## hexagonal CeBaN2 (P6_3/mmc, no. 194)
r2SCAN meta-GGA results
modulus of elasticity in shear: 43.6 GPa
E-modulus: 116 GPa
ν: 0.33
density: 6.88 g/cm3
inverse volume compressibility: 113 GPa
elastic anisotropy (universal index): 0.53

## trigonal Mo5Nb4 (P-3m1, no. 164)
r2SCAN meta-GGA results
modulus of elasticity in shear: 92.9 GPa
E-modulus: 246 GPa
ν: 0.32
density: 9.48 g/cm3
inverse volume compressibility: 230 GPa
elastic anisotropy (universal index): 0.59

## monoclinic sodium tetraamidogallate (P2_1/c, no. 14)
r2SCAN+rVV10 results
modulus of elasticity in shear: 5.4 GPa
E-modulus: 14.3 GPa
ν: 0.31
density: 1.95 g/cm3
inverse volume compressibility: 11.9 GPa
elastic anisotropy (universal index): 2.7

## hexagonal HfYB4 (P6/mmm, no. 191)
r2SCAN meta-GGA results
modulus of elasticity in shear: 209 GPa
E-modulus: 468 GPa
ν: 0.12
density: 7.88 g/cm3
inverse volume compressibility: 207 GPa
elastic anisotropy (universal index): 0.07

## 3R β-CuSCN (R3m)
r2SCAN meta-GGA results
modulus of elasticity in shear: 16.4 GPa
E-modulus: 44.6 GPa
ν: 0.36
density: 2.98 g/cm3
inverse volume compressibility: 44.9 GPa
elastic anisotropy (universal index): 4.8
experiment: CuSCN (phase not stated): density = 2843 kg/m³ (298 K)

## monoclinic AlZn2La2 (C2/m, no. 12)
r2SCAN meta-GGA results
modulus of elasticity in shear: 22.6 GPa
E-modulus: 58.8 GPa
ν: 0.30
density: 5.83 g/cm3
inverse volume compressibility: 49.5 GPa
elastic anisotropy (universal index): 2.1

## Ti3IrS6 (R-3)
r2SCAN meta-GGA results
modulus of elasticity in shear: 65.9 GPa
E-modulus: 161 GPa
ν: 0.22
density: 5.12 g/cm3
inverse volume compressibility: 95.8 GPa
elastic anisotropy (universal index): 0.06

## monoclinic GeNb2Te4 (P2_1/c, no. 14)
r2SCAN+rVV10 results
modulus of elasticity in shear: 26.1 GPa
E-modulus: 64.0 GPa
ν: 0.23
density: 6.90 g/cm3
inverse volume compressibility: 29.6 GPa
elastic anisotropy (universal index): 5.2

## tetragonal MoTaO4 (I4_1md, no. 109)
r2SCAN+U results
modulus of elasticity in shear: 93.5 GPa
E-modulus: 248 GPa
ν: 0.33
density: 8.09 g/cm3
inverse volume compressibility: 233 GPa
elastic anisotropy (universal index): 2.5

## Ni12CuGe3 (P4/mmm)
r2SCAN meta-GGA results
modulus of elasticity in shear: 90.7 GPa
E-modulus: 238 GPa
ν: 0.31
density: 9.33 g/cm3
inverse volume compressibility: 210 GPa
elastic anisotropy (universal index): 0.60

## triclinic AgSbP2S6 (P-1, no. 2)
r2SCAN+rVV10 results
modulus of elasticity in shear: 14.6 GPa
E-modulus: 35.7 GPa
ν: 0.23
density: 3.62 g/cm3
inverse volume compressibility: 18.4 GPa
elastic anisotropy (universal index): 3.7

## Cu2Mn3Sn(PO4)6 (P1)
r2SCAN+U results
modulus of elasticity in shear: 46.2 GPa
E-modulus: 123 GPa
ν: 0.33
density: 3.76 g/cm3
inverse volume compressibility: 117 GPa
elastic anisotropy (universal index): 0.66